Simulation summary

a 3-atom Mo cluster on TiN(111), with a full layer of NH in the places of the next N, lowest form found, unreacted with the surface | r2SCAN+rVV10 (remark: this method missed its lab check; rests on an intact structure that is metastable against reacting with the surface; an idealized termination) | binding energy per atom against isolated adatoms (positive if bound): 0.55 eV | energy to detach one atom as an isolated adatom: 1.31 eV | energy per atom relative to the bulk metal: 2.86 eV | binding energy per atom against free atoms (positive if bound): 3.13 eV
gas-phase electron-impact dissociative ionization e + RuI(CO) → RuI⁺ + CO + 2e | PBE0-D3(BJ)//ωB97X-D3(BJ) (remark: not checked against measurements; a ground state's spin is unsure) | thermochemical threshold energy at 0 K: 9.79 eV
a-Al$_{2}$O$_{3}$ surface covered with fluorine at 7.2 atoms/nm², HfCl4 adsorbed, 1.11 nm² of surface per supercell | transition-state theory on optB88-vdW//r2SCAN+rVV10 (remark: not checked against measurements; includes a rearrangement of the surface; one patch of a glass that a learned potential made; the slab has a lower form) | Arrhenius activation energy of molecular desorption (250 °C): 1.30 eV | log10 of the rate constant of molecular desorption in s⁻¹ (150 °C): 2.4 | log10 of the rate constant of molecular desorption in s⁻¹ (250 °C): 5.4 | log10 of the rate constant of molecular desorption in s⁻¹ (350 °C): 7.4 | log10 of the rate constant of molecular desorption in s⁻¹ (450 °C): 8.8
Ru(0001) with a quarter monolayer of atomic oxygen adsorbed at hcp hollows in a (2×2) arrangement, surface Ru atom (bonded to H and 9 Ru; 1.2 Å below the adsorbate-free surface's top heavy atom) beside reacted Sn(NMe2)4 (split into C6H18N3Sn (on Ru) and C2H6N (on Ru)), surface concentration Γ = 0.99 nm⁻² | r2SCAN+rVV10 (remark: other products may be lower) | bond length Ru-H: 1.98 Å | shortest bond length Ru-Ru: 2.57 Å | longest bond length Ru-Ru: 2.71 Å